According to PBEsol, CoLuC (101) (P4_2/mmc) has a work function Φ of 3.51 eV.

According to r2SCAN, SnFeMn2 (P4/mmm) has a bulk modulus K of 92 GPa.

At the r²SCAN+rVV10 level, WRuO4N (Pccn) shows an enthalpy of formation of -1.62 eV atom⁻¹.

At the r2SCAN level, Ge3MoN3 (P-1) shows a volume per atom of 14.4 Å^3/atom.